DFT results

formula	functional	remark	result
a-PrYO3/Ge	r2SCAN with hybrid band edges	a learned potential made the glass; this method failed its lab check; 4f levels left out	conduction band discontinuity (insulator minus the semiconductor) 2.658 eV; valence band discontinuity (barrier for holes from the semiconductor into the insulator) 2.106 eV
Pt(001) bonded to polar orthorhombic hafnia-structured ZrO2(100)	r2SCAN+rVV10 with HSE06 band edges	-	barrier height Φ_Bn 2.18 eV
DyH2(111) [Fm-3m] deposited on MgF2(100) [P4_2/mnm]	r2SCAN+rVV10 with HSE06 band edges	this method failed a lab check: a barrier's change between two metals on one substrate; 4f levels left out	barrier height Φ_Bn 1.57 eV; barrier height Φ_Bp 8.06 eV
Os(0001)/GeSe monolayer	r2SCAN+rVV10 with HSE06 band edges	the sheet didn't stay whole; this method failed a lab check: a barrier's change between two contacts, against spectra	barrier height Φ_Bn 0.84 eV; barrier height Φ_Bp 1.03 eV